DFT results

Within DFT-HSE06, F incorporated on the C sublattice adjacent to a vacant Si site in 4H-SiC (space group P63mc, #186) (4H polytype, charge +1, spin 1, on the hexagonal site of Si and the quasi-cubic site of C, about Cs symmetry, nucleus: F with 2 Si at 1.88 Å, part of the defect, 3.27 Å from the atom with the most spin) (remark: rough, as it's sensitive to the k-mesh; in a test radical the isotropic part was over 25% off the all-electron value) is found to have a ¹⁹F hyperfine A-tensor eigenvalue with the smallest absolute value of -17.1 MHz, a middle-magnitude ¹⁹F HFC tensor principal component of -17.9 MHz, a largest-magnitude principal value of the ¹⁹F hyperfine tensor of -20.4 MHz and a core contribution to the ¹⁹F Fermi-contact hyperfine coupling of -1.20 MHz.
A F interstitial defect adjacent to a F interstitial defect in α-quartz SiO2 (charge -1, spin 1/2, about C1 symmetry, nucleus: F with 1 Si at 1.66 Å, part of the defect, 3.49 Å from the atom with the most spin) was studied in DFT-HSE06 (remark: this charge is never the stable one; HSE06, which gave the structure, may spread the hole too far; in a test radical the isotropic part was over 25% off the all-electron value), where its ¹⁹F hyperfine A-tensor eigenvalue with the smallest absolute value equals -17.1 MHz, its middle-magnitude ¹⁹F HFC tensor principal component equals -20.2 MHz, its largest-magnitude principal value of the ¹⁹F hyperfine tensor equals 41.8 MHz and its core contribution to the ¹⁹F Fermi-contact hyperfine coupling equals -13.6 MHz.
Within DFT-HSE06, N on O's site next to interstitial F in monoclinic HfO2 (space group P21/c) (charge -1, spin 1/2, on the O site with 3 Hf at a mean 2.08 Å, about C1 symmetry, nucleus: F with 1 N at 2.15 Å, 3 Hf at 2.20 to 2.57 Å and 3 O at 2.34 to 2.46 Å, part of the defect, 2.15 Å from the atom with the most spin) (remark: this charge is never the stable one; in a test radical the isotropic part was over 25% off the all-electron value) is found to have a ¹⁹F hyperfine A-tensor eigenvalue with the smallest absolute value of 417 MHz, a middle-magnitude ¹⁹F HFC tensor principal component of 421 MHz, a largest-magnitude principal value of the ¹⁹F hyperfine tensor of 866 MHz and a core contribution to the ¹⁹F Fermi-contact hyperfine coupling of -96.6 MHz.
Within DFT-HSE06, F incorporated on the O sublattice adjacent to a vacant In site in bixbyite In2O3 (space group Ia-3, #206) (charge -1, spin 1/2, on the In site with 6 O at a mean 2.19 Å, about C1 symmetry, nucleus: F with 3 In at 2.21 to 2.31 Å, part of the defect, 4.61 Å from the atom with the most spin) (remark: this charge is never the stable one; in a test radical the isotropic part was over 25% off the all-electron value) is found to have a ¹⁹F hyperfine A-tensor eigenvalue with the smallest absolute value of -1.06 MHz, a middle-magnitude ¹⁹F HFC tensor principal component of -1.08 MHz, a largest-magnitude principal value of the ¹⁹F hyperfine tensor of 1.08 MHz and a core contribution to the ¹⁹F Fermi-contact hyperfine coupling of 0.06 MHz.